Simulation summary

## F2 Nb1 Te1 (P4/mmm)
LDA+U results
calculated band gap Eg: 0.0 eV